DFT results

orthorhombic Ru₁₁Mo (Pmm2, orthorhombic), uniaxial strain ∥ [100]: +1% by CHGNet 0.3.0 (machine-learned potential) -> average volume per atom 14.1 Å³ per atom
Pb2AlNbO6 (P4/mmm), +2% biaxial strain in the (100) plane by PET-OMAD-S (machine-learned potential) -> E(ε) − E(0) 9.719 meV atom⁻¹, mean biaxial stress (tension positive) 6.157 GPa
rhombohedral lithium hexafluoroarsenate (LiAsF₆) (R3̄, rhombohedral), -3% uniaxial deformation along [112̄0], cell otherwise fixed by PBEsol -> minimum optical phonon frequency ω_min at the Γ point (imaginary modes negative) 93.02 cm^-1, mean high-frequency relative permittivity 2.092, direction-averaged n(0) 1.446
orthorhombic SnC₂O₆ (C222, orthorhombic) by r2SCAN (remark: doubtful: it includes the strain energy of another functional's geometry) -> formation energy -0.91 eV per atom
rhombohedral Hg₅S₄Se (R3m, rhombohedral) by MACE-MPA-0 (machine-learned potential) -> formation energy -0.15 eV per atom
tetragonal Hf₂ZrC₃ (I4/mmm, tetragonal), fixed Hf₂TaC₃ cell by PBE -> D(E) averaged from about 0.2 eV below to about 0.2 eV above E_F 0.133 states/eV per atom
Se (P3121) by PBE (remark: doubtful: it includes the strain energy of another functional's geometry) -> relative total energy (P3221 phase taken as zero) -0.05 meV atom⁻¹
trigonal Ga₃NPAs (P3m1, trigonal) by LDA -> D(E) averaged from about 0.2 eV below to about 0.2 eV above E_F 0.086 states/eV per atom